Calculations on HgO8Te2U (C2/m, no. 12) with r2SCAN+rVV10 yield an electron mass (at 19° from the normal to the bc plane) of 44 m_e.
With r2SCAN+rVV10, we obtain for C17H14N2O2 (P-1, no. 2) an electron mass (at 3° from b) of 5.1 m_e and an electron mass (at 17° from [10−1]) of 30 m_e.
Calculations on Cs2HfS3 (Cmcm, no. 63) with r2SCAN+rVV10 yield an electron mass (along c) of 0.28 m_e, an electron mass (along a) of 2.2 m_e and an electron mass (along b) of 8.4 m_e.
With r2SCAN+rVV10, we obtain for I4InNaTl2 (P2/m, no. 10) an electron mass (along [101]) of 0.24 m_e, an electron mass (along b) of 0.27 m_e and an electron mass (along [10−1]) of 0.58 m_e.
Calculations on Al3C3Sc (P6_3/mmc, no. 194) with r2SCAN yield an electron mass (in the ab plane) of 0.32 m_e and an electron mass (along c) of 0.81 m_e.
Calculations on C6H9BBr3P (P2_1/c, no. 14) with r2SCAN+rVV10 yield an electron mass (at 11° from a) of 2.4 m_e, an electron mass (at 11° from the normal to the ab plane) of 8.4 m_e and an electron mass (along b) of 12 m_e.
Calculations on LiTlSnF4 (P21/m) with r2SCAN yield an electron mass (at 12° from [10−1]) of 1.2 m_e, an electron mass (along b) of 1.3 m_e and an electron mass (at 3° from [101]) of 2.2 m_e.
With r2SCAN+rVV10, we obtain for AgAl4InSe8 (C2, no. 5) an electron mass (at 5° from c) of 0.19 m_e, an electron mass (at 5° from the normal to the bc plane) of 0.23 m_e and an electron mass (along b) of 0.36 m_e.
Calculations on Br8Cs3KZn2 (P-3m1, no. 164) with r2SCAN+rVV10 yield an electron mass (in the ab plane) of 0.36 m_e and an electron mass (along c) of 0.39 m_e.
With r2SCAN, we obtain for NbP2O7 (P21) an electron mass (at 12° from a) of 1.5 m_e, an electron mass (along b) of 8.9 m_e and an electron mass (at 12° from the normal to the ab plane) of 19 m_e.
Calculations on C11H7NO2 (P-1, no. 2) with r2SCAN+rVV10 yield an electron mass (along [1−10]) of 5.5 m_e, an electron mass (at 7° from c) of 9.1 m_e and an electron mass (at 14° from [110]) of 33 m_e.
With r2SCAN+rVV10, we obtain for Ce3I3Os (P2_1/m, no. 11) an electron mass (along b) of 0.54 m_e, an electron mass (at 13° from the normal to the bc plane) of 7.8 m_e and an electron mass (at 13° from c) of 8.9 m_e.
With r2SCAN+rVV10, we obtain for CaYAgTe3 (Cmcm) an electron mass (along a) of 0.32 m_e, an electron mass (along c) of 1.5 m_e and an electron mass (along b) of 1.6 m_e.
With r2SCAN+U, we obtain for CaMn4Si5O15 (P-1) an electron mass (at 6° from [111]) of 0.45 m_e, an electron mass (at 20° from a) of 0.46 m_e and an electron mass (at 21° from b) of 0.49 m_e.
With r2SCAN+rVV10, we obtain for Br9Cs3Ho2 (R-3c, no. 167) an electron mass (in the ab plane) of 9.9 m_e and an electron mass (along c) of 1.6 m_e.
With r2SCAN, we obtain for CaO13P3Sb3 (P2_1/m, no. 11) an electron mass (along b) of 0.46 m_e, an electron mass (at 10° from [101]) of 2.6 m_e and an electron mass (at 6° from [10−1]) of 6.1 m_e.